DFT results

Calculations on LaYPd5Ga2 [P4/mmm] with DFT-r2SCAN yield an interband ε2 (0.5 eV) of 62, an interband ε2 (0.75 eV) of 37, an interband ε2 (1 eV) of 25, an interband ε2 (1.25 eV) of 21, an interband ε2 (1.5 eV) of 21 and an interband ε2 (2 eV) of 20.
With r2SCAN+rVV10, we obtain for monoclinic PdCo3Se8 [C2/m, no. 12] an interband ε2 (3 eV) of 12 and an interband ε2 (5 eV) of 5.4.
With DFT-r2SCAN, we obtain for rhombohedral GaZn2Pd4Ca [R-3m, no. 166] an interband ε2 (3 eV) of 7.0 and an interband ε2 (5 eV) of 5.5.
Calculations on tetragonal Au12AgMg3 [P4/mmm, no. 123] with DFT-r2SCAN yield an interband ε2 (0.5 eV) of 69, an interband ε2 (0.75 eV) of 31, an interband ε2 (1 eV) of 13, an interband ε2 (1.25 eV) of 7.3, an interband ε2 (1.5 eV) of 4.8 and an interband ε2 (2 eV) of 4.6.
With r2SCAN+rVV10, we obtain for Ca2RhSi [R3m] an interband ε2 (0.5 eV) of 62, an interband ε2 (0.75 eV) of 15, an interband ε2 (1 eV) of 7.2, an interband ε2 (1.25 eV) of 11, an interband ε2 (1.5 eV) of 11 and an interband ε2 (2 eV) of 4.9.
With DFT-r2SCAN, we obtain for tetragonal Cd2BaGe2 [I4/mmm, no. 139] an interband ε2 (3 eV) of 16 and an interband ε2 (5 eV) of 6.6.
With DFT-r2SCAN, we obtain for tetragonal MoTi5 [P4/mmm, no. 123] an interband ε2 (3 eV) of 17 and an interband ε2 (5 eV) of 8.2.
Calculations on La6RhZn5 [Immm] with DFT-r2SCAN yield an interband ε2 (3 eV) of 9.8 and an interband ε2 (5 eV) of 7.4.
Calculations on monoclinic AuPtZr2 [P2_1/m, no. 11] with DFT-r2SCAN yield an interband ε2 (0.5 eV) of 42, an interband ε2 (0.75 eV) of 36, an interband ε2 (1 eV) of 34, an interband ε2 (1.25 eV) of 30, an interband ε2 (1.5 eV) of 25 and an interband ε2 (2 eV) of 18.
With DFT-r2SCAN, we obtain for orthorhombic Sn5Sc [Cmmm, no. 65] an interband ε2 (0.5 eV) of 135, an interband ε2 (0.75 eV) of 115, an interband ε2 (1 eV) of 68, an interband ε2 (1.25 eV) of 47, an interband ε2 (1.5 eV) of 38 and an interband ε2 (2 eV) of 26.
Calculations on orthorhombic IrZrSc2 [Pnma, no. 62] with DFT-r2SCAN yield an interband ε2 (0.5 eV) of 63, an interband ε2 (0.75 eV) of 38, an interband ε2 (1 eV) of 31, an interband ε2 (1.25 eV) of 30, an interband ε2 (1.5 eV) of 25 and an interband ε2 (2 eV) of 18.
With DFT-r2SCAN, we obtain for orthorhombic IrGe [Pnma, no. 62] an interband ε2 (3 eV) of 13 and an interband ε2 (5 eV) of 12.